DFT results

1. monoclinic Ti3VO8 [No. 8]: r2SCAN heat of formation -3.19 eV per atom
2. tetragonal Ge3Si [No. 115]: PBEsol heat of formation 0.01 eV per atom
3. monoclinic Li2SO3 [No. 9]: MACE-MPA-0 (machine-learned potential) heat of formation -1.88 eV per atom [experiment: Li2SO3 (phase not stated): formation enthalpy = -1169 kJ/mol]
4. trigonal AgInSn2 [No. 164]: PET-OMat-S (machine-learned potential) heat of formation 0.06 eV per atom
5. monoclinic SiGe5N8 [No. 6]: r2SCAN+rVV10 (remark: doubtful: it includes the strain energy of another functional's geometry) heat of formation -0.41 eV per atom
6. 51R-SiC: PBEsol heat of formation -0.27 eV per atom [experiment: SiC (3C, F-43m): formation enthalpy = -66.9 kJ/mol, or -0.347 eV/atom (300 K)]
7. Ge4SSeTe2 [Pm]: optB88-vdW heat of formation -0.22 eV per atom
8. Cu2GaAlO4 [P-3m1]: PBEsol heat of formation -1.72 eV per atom
9. monoclinic Ga4Al2P3As3 [No. 6]: PBE (remark: doubtful: it includes the strain energy of another functional's geometry) heat of formation -0.42 eV per atom
10. TlInTe5 [C2]: MACE-MPA-0 (machine-learned potential) heat of formation -0.16 eV per atom
11. orthorhombic CrSBr [No. 59]: r2SCAN (remark: doubtful: it includes the strain energy of another functional's geometry) heat of formation -1.14 eV per atom
12. rhombohedral GaSc3O6 [No. 146]: PBE heat of formation -3.07 eV per atom